Calculated properties

Within r2SCAN, an In atom (bonded to 5 O; to 6 O without the defect; 2.15 Å from the defect) at an O vacancy (charge 0; the missing O was bonded to 3 In and 1 Zn; nearest metals In at 2.0 Å, In at 2.2 Å, In at 2.5 Å, Zn at 3.3 Å and In at 3.5 Å) in amorphous indium-zinc oxide (5:1 In:Zn) (remark: not checked against measurements; a learned potential made the glass; it may ionize in a larger cell; with the core hole its sign may differ) is found to have an In 1s BE shift (initial state only) vs. mean In BE of the defect-free film of 0.08 eV and an initial-state contribution to the In 1s binding energy shift, referenced to the same atom with no defect present of 0.48 eV.

Within ωB97X-D3(BJ), the formation of MoH(OH)I4 from MoI4 and H2O by gas-phase oxidative addition is found to have a Hirshfeld atomic charge on molybdenum in reactant 1 of 0.34 e, a second reactant's reacting O–H bond length of 0.96 Å, a Mayer bond order of the second reactant's reacting oxygen–hydrogen bond of 1.00 and a Hirshfeld (stockholder) charge of oxygen in the second reactant of -0.33 e.

A C atom (bonded to H and 2 C) of intact adsorbed hexafluoroacetylacetone (enol) on bare Al(111) (coverage 0.91 per nm²) was studied in PBEsol ΔSCF on r²SCAN+rVV10 geometries (remark: not checked against measurements), where its core-level C 1s binding-energy shift (relative to C bonded to H and 2 C in gaseous Hhfac, after adding the adsorbate-free surface's work function) equals -3.12 eV.

Within optB86b-vdW, 1L-GaS on polar 1L-CuBiP2S6 (√3×√3 on 1×1 cells, relative rotation 30°, lattice mismatch taken up by the polar layer, on switching its dipole from away from GaS to toward it) (remark: not checked against measurements) is found to have a total-energy change per area, ΔE_tot/A of -0.84 meV/Å², a change in the electrostatic potential step ΔV (vacuum above minus vacuum below) of 0.577 V and a relative electrostatic potential shift ΔV_avg (GaS atomic-site average minus polar-layer atomic-site average) of 0.313 V.

Within HSE06 ΔSCF, a Hf atom (bonded to 6 O at 2.01 to 2.60 Å; 2.4 Å from the defect's centre; 0.6 Å into the amorphous HfO2 from the interface) at an O vacancy (charge +2; at the interface) in a stack of a-HfO2/a-In2O3 stack (remark: atoms' shifts narrowly missed their lab check; one small model of the interface; includes a wider rearrangement of the stack; the frozen core made Hf's shifts 21% too large in test molecules) is found to have an E_B − ⟨E_B⟩ for Hf 4f (average taken inside the amorphous HfO2 without the defect) of 0.41 eV.

A hydroxyl's O at interstitial H (charge +1) in a-InGaZnO (In:Ga:Zn = 4:2:3) was studied in r²SCAN with a full core hole (remark: such values missed their lab check; a learned potential made the glass; some sites aren't minima in HSE06; some sites include a lasting rearrangement of the glass), where its site-averaged O K-edge XANES centroid (24 sites, range 528–548 eV, broadening 1 eV, aligned to the experimental ZnO peak) equals 539.35 eV, its O K-edge absorption centroid (528–548 eV, 1 eV broadening, calibrated to the measured ZnO peak, minimum over 24 sites) equals 538.97 eV, its center of gravity of the O K-edge absorption spectrum between 528 and 548 eV (broadened by 1 eV, calibrated against the measured peak of ZnO, highest of 24 sites) equals 539.71 eV, its 1-standard-deviation spread in the center of gravity of the O K-edge absorption spectrum over 24 sites equals 0.20 eV and its O K-edge XAS centroid (528–548 eV, 1 eV broadening, calibrated to the measured ZnO peak), averaged over the 6 sites bonded to 2 In and 1 Zn equals 539.47 eV.

Within r²SCAN+rVV10, the band of the C-C stretch of CH bonded to two C and Mo (mixed with the bend of CH bonded to two C and Mo; bend of CH bonded to two C and two Mo; the 2nd highest in wavenumber of 3 such; 2 modes per cell) at the reacting site after the step aniline → NHPh* + H* (aniline dissociates at a bond to H) on bare Mo(110) (1.1 nm² cell) (remark: such values missed their lab check in r2SCAN+rVV10; the product may have lower forms) is found to have a ν̃_harm of the band's lowest-wavenumber component of 1329 1/cm and a highest harmonic frequency in the band of 1350 1/cm.

The band of the Mo-F stretch of F bonded to Mo (one mode per cell) at the reacting site after the step MoF6 → MoF5* + F* on clean Rh(111) (in-plane cell area of 1.0 nm²) was studied in r²SCAN+rVV10 (remark: such values missed their lab check in r2SCAN+rVV10; the product may have lower forms), where its ω_harm equals 687 1/cm.

An O atom (bonded to 2 Ga and 1 Zn; 2.45 Å from the defect) at an O vacancy holding one H (charge -1; as H on metal; the missing O was bonded to 1 In, 2 Ga and 1 Zn; nearest metals In at 1.6 Å, Ga at 2.0 Å, Ga at 2.1 Å, Zn at 2.7 Å and Ga at 3.5 Å) in a-InGaZnO (In:Ga:Zn = 2:3:1) was studied in LAK on r²SCAN geometries (remark: such values missed their lab check; a learned potential made the glass; it may ionize in a larger cell; metals trap two of the electrons, and in HSE06 such forms are almost never as stable as charge +1), where its ¹⁷O QCC (C_Q) equals 4.35 MHz.

An O atom (bonded to 3 Al at 1.75 to 1.89 Å; 4.4 Å from the defect's centre; 1.0 Å into the amorphous Al2O3 from the interface) at an O vacancy (charge +2; 1.0 Å into the amorphous Al2O3 from the interface) in a stack of amorphous Al2O3 on β-Ga2O3(-201) was studied in PBEsol ΔSCF on HSE06 geometries (remark: atoms' shifts narrowly missed their lab check; one small model of the interface; the glass has partly ordered), where its change in the same atom's O 1s binding energy on introducing the defect equals 1.35 eV, its initial-state part of the defect-induced O 1s BE shift (same atom, with vs. without the defect) equals 0.98 eV and its ΔE_B^final(O 1s), screening term only, vs. the same atom without the defect equals 0.37 eV.

The etch step (*O)3Si(OH) + H2O(g) + H2O(g) → (*O)2Si(OH)2 + *OH + H2O(g) (H2O breaking the Si-O back bond, with a second H2O as the proton's relay) on α-quartz SiO2(10-10) surface with 7.6 vicinal Si-OH groups per nm² (simulation cell of 1.31 nm²) was studied in rev-vdW-DF2//r²SCAN+rVV10 (remark: r2SCAN+rVV10 missed its lab check on barriers; a lower path may exist), where its energy barrier from the adsorbed reactants to the transition state equals 2.40 eV, its TS energy relative to isolated reactants equals 1.18 eV and its reverse activation energy relative to the adsorbed products equals 0.17 eV.

Within LAK on r²SCAN geometries, an O atom (bonded to 1 Ga and 2 Zn at 1.81 to 1.98 Å) in amorphous gallium-zinc oxide (1:1 Ga:Zn) (no defects, quench #4) (remark: such values missed their lab check; a learned potential made the glass) is found to have a ¹⁷O QCC (C_Q) of 4.96 MHz.

A N–Si defect pair (N_O–Si_Al) in rhombohedral AlLaO3 (charge +1, C1 symmetry, atom: the defect's Si, with 5 O and 1 N as neighbours) was studied in r2SCAN, where its maximum eigenvalue of the atom's 3×3 on-site Hessian block (all other atoms frozen) equals 28.8 eV/Å², its self-force constant along the middle principal axis with the rest of the lattice frozen equals 22.7 eV/Å² and its lowest eigenvalue of the single-atom Hessian (all other atoms frozen) equals 20.0 eV/Å².

Within r²SCAN on HSE06 geometries, a Zr-on-Mg substitution (Zr_Mg) in MgO (charge 0, spin 1, about D4h symmetry, nucleus: O with 5 Mg at 1.98 to 2.12 Å and 1 Zr at 2.28 Å, 2.28 Å from the atom with the most spin, mean of 2 alike) is found to have a ¹⁷O quadrupole coupling constant of -0.03 MHz and a Voronoi spin population of the atom of 0.107 electrons.

An O atom (neighbours Ga at 1.83 Å (which has 3 O), Ga at 1.88 Å (4 O), Zn at 2.01 Å (4 O); 1.74 Å from the defect) at an O vacancy (charge 0; the missing O was bonded to 1 In, 1 Ga and 1 Zn; nearest metals Zn at 2.1 Å, In at 2.3 Å, Ga at 2.5 Å, Ga at 2.6 Å and Zn at 3.2 Å) in a-InGaZnO (In:Ga:Zn = 3:2:1) was studied in HSE06 ΔSCF on r²SCAN geometries (remark: not checked against measurements; a learned potential made the glass), where its O 1s XPS binding energy shift vs. the mean over O atoms in the defect-free film equals -0.01 eV.

antipolar orthorhombic (Pbca) Hf0.25Zr0.75O2 with Al on 6.25% of the cation sites and compensating vacancies on 1.56% of the O sites (stress-free, one quasi-random Zr23Hf7Al2O63 cell) was studied in r²SCAN+rVV10, where its V/N_cation equals 33.14 Å3.

Within G0W0@ωB97X-D3(BJ)//ωB97X-D3(BJ), gaseous AlMe3(PMe3) (name: trimethyl(trimethylphosphine)aluminium) (remark: not checked against measurements) is found to have an ionization energy of occupied level 8, counted from the highest, degenerate levels grouped of 14.4 eV, an ionization energy of occupied level 9, counted from the highest, degenerate levels grouped of 14.9 eV, an ionization energy of occupied level 10, counted from the highest, degenerate levels grouped of 15.6 eV, an ionization energy of occupied level 11, counted from the highest, degenerate levels grouped of 16.0 eV, an ionization energy of occupied level 12, counted from the highest, degenerate levels grouped of 18.5 eV and an ionization energy of occupied level 13, counted from the highest, degenerate levels grouped of 20.9 eV.

Within PBE0-D3(BJ)/SMD//B3LYP-D4 with no outer waters, the aqueous conversion of [Ca(NO3)(OH)(H2O)5] (distorted pentagonal bipyramidal, singlet, ligand bound by 1 O) to [Ca(NO3)(OH)(H2O)6] (dodecahedral, singlet, ligand bound by 1 O) (balanced by liquid water; ligand, in any protonation state: nitrate) (remark: not checked against measurements) is found to have a standard Gibbs energy difference (products − reactants) at 25 °C of 17.7 kJ/mol.

A kink on the close-packed B-type step (triangular microfacet) on the (111) surface of Co (Fm-3m) (Co atom with coordination number 6 (cutoff 2.94 Å) on the unreconstructed (13 15 7) vicinal surface, kink spacing 8.6 Å, terrace width 7.1 Å) was studied in PBEsol, where its atomic shift from the bulk-truncated position perpendicular to the vicinal plane (positive toward the vacuum) equals -0.15 Å, its average relative bond-length change Δd/d_bulk equals -2.9 %, its centre of gravity of the occupied d states referenced to the Fermi energy equals -2.04 eV and its local magnetic moment equals 1.88 Bohr magnetons.

An In atom (bonded to 6 O; 3.84 Å from the defect) at interstitial H (charge +1; as a hydroxyl; nearest metals Ga at 2.5 Å, In at 2.6 Å, In at 2.9 Å, In at 3.0 Å and In at 3.1 Å) in amorphous In-Ga oxide (In:Ga = 3:1) was studied in r2SCAN (remark: not checked against measurements; a learned potential made the glass; without the cell's charged background, about 0.2 eV higher per unit of positive charge; with the core hole its sign may differ), where its In 1s BE shift (initial state only) vs. mean In BE of the defect-free film equals 0.10 eV and its initial-state contribution to the In 1s binding energy shift, referenced to the same atom with no defect present equals 0.18 eV.

An Al atom (bonded to 3 O at 1.68 to 1.79 Å and 1 H at 1.69 Å; bonded to the added H; 1.2 Å into the amorphous Al2O3 from the interface) at an O vacancy with added H (charge +1; 1.1 Å into the amorphous Al2O3 from the interface) in a stack of a-Al2O3/a-SiO2 stack was studied in HSE06 ΔSCF (remark: atoms' shifts narrowly missed their lab check; one small model of the interface; the frozen core made Al's shifts 12% off in test molecules), where its change in the same atom's Al 2p binding energy on introducing the defect equals 0.62 eV.

the antipolar Pbca phase of Hf0.5Zr0.5O2 with Ca substituted on 6.25% of the cation sites and 3.12% of the O sites vacant for charge compensation (+2% biaxial strain relative to the polar phase's (001) plane, lowest-energy orientation for this phase, one Hf15Zr15Ca2O62 SQS cell) was studied in r2SCAN (remark: not checked against measurements), where its shortest cell edge in the pseudocubic setting equals 4.965 Å, its second-longest pseudocubic lattice parameter equals 5.158 Å and its longest pseudocubic axis equals 5.378 Å.

An O atom (bonded to 1 Ga and 3 Zn; 2.83 Å from the defect) at an O vacancy holding one H (charge +1; as H on metal; the missing O was bonded to 1 Ga and 2 Zn; nearest metals Ga at 1.8 Å, Zn at 1.9 Å, Zn at 2.4 Å, Zn at 3.3 Å and Zn at 3.6 Å) in amorphous Ga-Zn oxide (Ga:Zn = 1:5) was studied in LAK on r²SCAN geometries (remark: such values missed their lab check; a learned potential made the glass; the sign means little, as η is near 1), where its ¹⁷O QCC (C_Q) equals 1.98 MHz.

Within LAK on r²SCAN geometries, an O atom (bonded to 1 Ga and 3 Zn; to 1 Ga and 2 Zn without the defect; 2.44 Å from the defect) at an O vacancy with one H 2.4 Å away (charge -1; as H on metal; the missing O was bonded to 1 In, 1 Ga and 2 Zn; the metals nearest to the vacant site are Zn at 1.5 Å, Zn at 1.6 Å, In at 2.0 Å, Ga at 3.0 Å and Ga at 3.6 Å) in a-InGaZnO (In:Ga:Zn = 1:1:2) (remark: such values missed their lab check; a learned potential made the glass; it may ionize in a larger cell; metals trap two of the electrons, and in HSE06 such forms are almost never as stable as charge +1; includes a lasting rearrangement of the glass) is found to have a ¹⁷O QCC (C_Q) of 2.59 MHz.